According to transition-state theory on optB88-vdW//r²SCAN+rVV10, the reaction [C6H4N3]* + Ru(tmm)(CO)3 → [C6H4N3]Ru(tmm)(CO)2* + CO (Ru(tmm)(CO)3 = tricarbonyl(trimethylenemethane)ruthenium) at a full inhibitor layer of benzotriazole (bound by benzotriazole + NH2* → C6H4N3* + NH3; 3.4 per nm²), less one molecule per cell, on amorphous Si3N4 with 4.3 NH2 and 4.3 NH per nm² (1.16 nm² cell, gas at 10 Pa) (remark: not checked against measurements; from a constrained structure, not a true saddle; its edge-sharing tetrahedra may be unusually reactive; one patch of a glass that a learned potential made; the slab has a lower form; with estimated vibrations) has a lg(r<sub>net</sub> / s⁻¹) per site, competing pathways excluded, T = 150 °C of -12.0, a lg(r<sub>net</sub> / s⁻¹) per site, competing pathways excluded, T = 250 °C of -9.8 and a lg(r<sub>net</sub> / s⁻¹) per site, competing pathways excluded, T = 350 °C of -8.2.
At the transition-state theory on r²SCAN+rVV10 level, the reaction Hf(NMe2)4 → Hf(NMe2)3* + NMe2* (Hf(NMe2)4 = tetrakis(dimethylamido)hafnium) at a full inhibitor layer of diethyl sulfide (bound by Et2S → C2H5S* + C2H5*; 2.5 per nm²), less one molecule per cell, on clean Ru(0001) surface (1.57 nm² supercell, gas pressure 10 Pa) (remark: not checked against measurements; the inhibitors move aside, over an unknown barrier; the product can fall back, so it assumes a further step that takes 1 s; the top may be a constrained point on the way into the layer; with estimated vibrations) shows a lg(r<sub>net</sub> / s⁻¹) per site, competing pathways excluded, T = 150 °C of -4.4, a lg(r<sub>net</sub> / s⁻¹) per site, competing pathways excluded, T = 250 °C of -7.4 and a lg(r<sub>net</sub> / s⁻¹) per site, competing pathways excluded, T = 350 °C of -9.4.
According to transition-state theory on rev-vdW-DF2//r²SCAN+rVV10, the reaction O-H* + MoOCl4 → O-MoOCl3* + HCl at a full inhibitor layer of ethanol (bound by EtOH + OH* → C2H5O* + H2O; 3.4 per nm²), less one molecule per cell, on amorphous SiO<sub>2</sub> with 4.1 OH/nm² (1.45 nm² supercell, gas pressure 10 Pa) (remark: not checked against measurements; an unconfirmed saddle; one patch of a glass that a learned potential made; the separated products may be too high; the slab has a lower form; with estimated vibrations) has a lg(r<sub>net</sub> / s⁻¹) per site, competing pathways excluded, T = 250 °C of -0.1, a lg(r<sub>net</sub> / s⁻¹) per site, competing pathways excluded, T = 400 °C of -0.3 and a lg(r<sub>net</sub> / s⁻¹) per site, competing pathways excluded, T = 550 °C of -0.4.
According to transition-state theory on rev-vdW-DF2//r²SCAN+rVV10, the reaction MoCl5 → MoCl4* + Cl* at a full inhibitor layer of dichlorodimethylsilane (bound by SiMe2Cl2 + H* → SiC2H6Cl* + HCl; 3.6 per nm²), less one molecule per cell, on amorphous Al<sub>2</sub>O<sub>3</sub> with 7.2 OH/nm² (1.11 nm² supercell, gas pressure 10 Pa) (remark: not checked against measurements; in the adsorbed product the ligand only bridges to the surface; one patch of a glass that a learned potential made; the product can fall back, so it assumes a further step that takes 1 s; the slab has a lower form; with estimated vibrations) has a lg(r<sub>net</sub> / s⁻¹) per site, competing pathways excluded, T = 250 °C of -15.7, a lg(r<sub>net</sub> / s⁻¹) per site, competing pathways excluded, T = 400 °C of -15.3 and a lg(r<sub>net</sub> / s⁻¹) per site, competing pathways excluded, T = 550 °C of -15.0.
At the transition-state theory on rev-vdW-DF2//r²SCAN+rVV10 level, the reaction Si-H* + Hacac → Si-acac* + H2 (Hacac = acetylacetone (enol)) on Si(100)-2×1:H, with a single H on every dimer atom (1.18 nm² supercell, gas pressure 10 Pa) (remark: this method missed its lab check on sticking probabilities; a higher saddle may lie on the way) shows a lg(r<sub>net</sub> / s⁻¹) per site, competing pathways excluded, T = 150 °C of -10.9, a lg(r<sub>net</sub> / s⁻¹) per site, competing pathways excluded, T = 250 °C of -8.9, a lg(r<sub>net</sub> / s⁻¹) per site, competing pathways excluded, T = 350 °C of -7.6 and a lg(r<sub>net</sub> / s⁻¹) per site, competing pathways excluded, T = 450 °C of -6.5.
At the transition-state theory on optB88-vdW//r²SCAN+rVV10 level, the reaction Ge-H* + aniline → Ge-NHPh* + H2 on H-terminated Si<sub>0.5</sub>Ge<sub>0.5</sub>(100)-(2×1) (one H per dimer atom) (1.22 nm² supercell, gas pressure 10 Pa) (remark: r2SCAN+rVV10 missed its lab check on sticking probabilities; from a constrained structure, not a true saddle; one random arrangement of the alloy; with estimated vibrations) shows a lg(r<sub>net</sub> / s⁻¹) per site, competing pathways excluded, T = 150 °C of -17.8, a lg(r<sub>net</sub> / s⁻¹) per site, competing pathways excluded, T = 250 °C of -14.6, a lg(r<sub>net</sub> / s⁻¹) per site, competing pathways excluded, T = 350 °C of -12.3 and a lg(r<sub>net</sub> / s⁻¹) per site, competing pathways excluded, T = 450 °C of -10.7.
At the transition-state theory on rev-vdW-DF2//r²SCAN+rVV10 level, the reaction [C4H9S]* + MoO2Cl2 → Cl* + [C4H9S]MoO2Cl at a full inhibitor layer of butanethiol (bound by BuSH + OH* → C4H9S* + H2O; 4.1 per nm²) on amorphous MoO<sub>3</sub> with 4.1 × 10¹⁴ OH/cm² (model of Mo native oxide) (1.46 nm² supercell, gas pressure 10 Pa) (remark: not checked against measurements; no saddle was found; one patch of a glass that a learned potential made; the products lie above the transition state; with estimated vibrations) shows a lg(r<sub>net</sub> / s⁻¹) per site, competing pathways excluded, T = 250 °C of -8.4, a lg(r<sub>net</sub> / s⁻¹) per site, competing pathways excluded, T = 400 °C of -5.2 and a lg(r<sub>net</sub> / s⁻¹) per site, competing pathways excluded, T = 550 °C of -3.3.
At the transition-state theory on rev-vdW-DF2//r²SCAN+rVV10 level, the reaction O-H* + Hf(NMe2)4 → O-Hf(NMe2)3* + HNMe2 (Hf(NMe2)4 = tetrakis(dimethylamido)hafnium) at a full inhibitor layer of butanethiol (bound by BuSH + OH* → C4H9S* + H2O; 5.2 per nm²), less one molecule per cell, on amorphous InGaZnO4 with 6.9 OH per nm² (1.16 nm² cell, gas at 10 Pa) (remark: not checked against measurements; a surface atom is drawn up, over an unknown barrier; an unconfirmed saddle; one patch of a glass that a learned potential made; the slab has a lower form; with estimated vibrations) shows a lg(r<sub>net</sub> / s⁻¹) per site, competing pathways excluded, T = 150 °C of -17.6, a lg(r<sub>net</sub> / s⁻¹) per site, competing pathways excluded, T = 250 °C of -15.3 and a lg(r<sub>net</sub> / s⁻¹) per site, competing pathways excluded, T = 350 °C of -13.6.
According to transition-state theory on r²SCAN+rVV10, the reaction Mo(CO)5* + H2 → Mo(CO)5(H2) (which leaves the surface) on TiN(111), with a full layer of O in the places of the next N, and H on one O in three, carrying the product of Mo(CO)6 → Mo(CO)5* + CO (0.93 nm² supercell, gas pressure 10 Pa) (remark: not checked against measurements; a structure isn't fully relaxed; the precursor's own reaction is doubtful) has a lg(r<sub>net</sub> / s⁻¹) per site, competing pathways excluded, T = 150 °C of -6.2, a lg(r<sub>net</sub> / s⁻¹) per site, competing pathways excluded, T = 250 °C of -4.2, a lg(r<sub>net</sub> / s⁻¹) per site, competing pathways excluded, T = 350 °C of -2.9 and a lg(r<sub>net</sub> / s⁻¹) per site, competing pathways excluded, T = 450 °C of -1.9.
According to transition-state theory on ωB97M-V//r²SCAN+rVV10, the reaction N-H* + Mo(NtBu)2(NMe2)2 → N-Mo(NtBu)(NHtBu)(NMe2)2* (Mo(NtBu)2(NMe2)2 = bis(tert-butylimido)bis(dimethylamido)molybdenum) on AlN(0001), with NH2 on three in four of the top Al atoms and NH3 on the rest (1.00 nm² cell, gas at 10 Pa) (remark: r2SCAN+rVV10 missed its lab check on sticking probabilities; a lower path may exist; crowded by its periodic images; the polar slab has an unscreened field; the product can fall back, so it assumes a further step that takes 1 s; the saddle may be that of another motion; with estimated vibrations) has a lg(r<sub>net</sub> / s⁻¹) per site, competing pathways excluded, T = 150 °C of -27.3, a lg(r<sub>net</sub> / s⁻¹) per site, competing pathways excluded, T = 250 °C of -25.8, a lg(r<sub>net</sub> / s⁻¹) per site, competing pathways excluded, T = 350 °C of -24.7 and a lg(r<sub>net</sub> / s⁻¹) per site, competing pathways excluded, T = 450 °C of -23.9.
According to transition-state theory on r²SCAN+rVV10, the reaction C6H6N* + H2O → aniline + OH* at a full inhibitor layer of aniline (bound by aniline + OH* → C6H6N* + H2O; 4.2 per nm²) on OH-covered Cu<sub>2</sub>O(100) (5.6 bridging OH per nm²), a model for native Cu oxide (1.43 nm² supercell, gas pressure 10 Pa) (remark: this method missed its lab check on layers' densities and losses; a higher saddle may lie on the way; an unconfirmed saddle; the top comes before the co-reactant splits; with estimated vibrations) has a lg(r<sub>net</sub> / s⁻¹) per site, competing pathways excluded, T = 150 °C of -8.5, a lg(r<sub>net</sub> / s⁻¹) per site, competing pathways excluded, T = 250 °C of -6.5, a lg(r<sub>net</sub> / s⁻¹) per site, competing pathways excluded, T = 350 °C of -5.2 and a lg(r<sub>net</sub> / s⁻¹) per site, competing pathways excluded, T = 450 °C of -4.2.
According to transition-state theory on optB88-vdW//r²SCAN+rVV10, the reaction MoOCl4 → MoOCl3* + Cl* on clean Ir(111) surface (1.02 nm² supercell, gas pressure 10 Pa) (remark: r2SCAN+rVV10 missed its lab check on sticking probabilities; a lower, reacted state exists; other bonds change too; the adsorbed molecule has a nearly broken bond; the product can fall back, so it assumes a further step that takes 1 s) has a lg(r<sub>net</sub> / s⁻¹) per site, competing pathways excluded, T = 150 °C of 1.8, a lg(r<sub>net</sub> / s⁻¹) per site, competing pathways excluded, T = 250 °C of 1.5, a lg(r<sub>net</sub> / s⁻¹) per site, competing pathways excluded, T = 350 °C of 1.3 and a lg(r<sub>net</sub> / s⁻¹) per site, competing pathways excluded, T = 450 °C of 1.2.